We ran PW6B95-D3(BJ)//ωB97X-D3(BJ) on the reactant complex (RC) for the insertion reaction SiCl(CH3)3 + GeH2 → CH3Si(CH3)2GeH2Cl in the gas phase (spin-zero state) (remark: not checked against measurements) and found that its ΔH_298 with respect to the isolated reactants is -45.4 kJ mol⁻¹.
When the reactant complex of the gas-phase ligand exchange SiH2(CH3)(N(CH3)2) + Al(CH3)3 → SiH(CH3)2(N(CH3)2) + AlH(CH3)2 (spin-zero state) is calculated with PBE0-D3(BJ)//ωB97X-D3(BJ) (remark: not checked against measurements), the ΔH_298 with respect to the isolated reactants is -96.0 kJ mol⁻¹.
When the TiBr4·CH3C(O)OH adduct preceding gas-phase protolysis to Ti(CH3C(O)O)Br3 and HBr (spin-zero state) is calculated with PW6B95-D3(BJ)//ωB97X-D3(BJ) (remark: not checked against measurements), the ΔH_298 with respect to the isolated reactants is -43.3 kJ mol⁻¹.
We ran r2SCAN-D4//ωB97X-D3(BJ) on the reactant complex of the gas-phase protolysis Ir(CH2CHCHCH2)Cp + HCOOH → Ir(CH2CHCHCH2)(HCOO) + CpH (spin-zero state) (remark: not checked against measurements) and found that its ΔH_298 with respect to the isolated reactants is -41.2 kJ mol⁻¹.
When the reactant complex of the gas-phase abstraction Pt(MeCp)(CH3)3 + CF3 → Pt(cyclo[C(CH2)CHCHCHCH])(CH3)3 + CHF3 (multiplicity: doublet) is calculated with r2SCAN-D4//ωB97X-D3(BJ) (remark: not checked against measurements), the ΔH_298 with respect to the isolated reactants is -3.9 kJ mol⁻¹.
We ran PBE0-D3(BJ)//ωB97X-D3(BJ) on the reactant complex of the gas-phase ligand exchange Ta(CH3)3Cl2 + SiH3N(CH3)2 → Ta(N(CH3)2)(CH3)2Cl2 + SiH3CH3 (singlet) (remark: not checked against measurements) and found that its ΔH_298 with respect to the isolated reactants is -10.8 kJ mol⁻¹.
When the reactant complex of the gas-phase protolysis Hf(OH)3Cl + H2O → Hf(OH)4 + HCl (singlet) is calculated with ωB97M-V//ωB97X-D3(BJ) (remark: not checked against measurements), the ΔH_298 with respect to the isolated reactants is -56.7 kJ mol⁻¹.
When the product complex of the gas-phase ligand exchange MoOCl4 + Al(N(CH3)2)3 → MoO(N(CH3)2)Cl3 + Al(N(CH3)2)2Cl (singlet) is calculated with PW6B95-D3(BJ)//ωB97X-D3(BJ) (remark: not checked against measurements), the ΔH_298 with respect to the isolated reactants is -103.8 kJ mol⁻¹.
We ran ωB97M-V//ωB97X-D3(BJ) on the product complex of the gas-phase protolysis Pt(MeCp)(CH3)3 + CH3SH → Pt(CH3S)(CH3)3 + MeCpH (singlet; MeCpH: 1-methylcyclopentadiene) (remark: not checked against measurements) and found that its ΔH_298 with respect to the isolated reactants is 7.0 kJ mol⁻¹.
When an intermediate of the gas-phase ligand exchange Ir(Me-amd)(CO)2 + AlCl3 → IrCl(CO)2 + Al(Me-amd)Cl2 (singlet, with both the old and the new bonds; Me-amd: N,N'-dimethylacetamidinate) is calculated with PBE0-D3(BJ)//ωB97X-D3(BJ) (remark: not checked against measurements), the ΔH_298 with respect to the isolated reactants is -162.3 kJ mol⁻¹.
When the reactant complex of the gas-phase protolysis NiCp2 + PH3 → Ni(PH2)Cp + CpH (triplet spin state) is calculated with PBE0-D3(BJ)//ωB97X-D3(BJ) (remark: not checked against measurements), the ΔH_298 with respect to the isolated reactants is -5.7 kJ mol⁻¹.
When the product complex of the gas-phase ligand exchange WOF4 + GeH4 → WH(O)F3 + GeH3F (singlet) is calculated with PBE0-D3(BJ)//ωB97X-D3(BJ) (remark: not checked against measurements), the ΔH_298 with respect to the isolated reactants is 39.4 kJ mol⁻¹.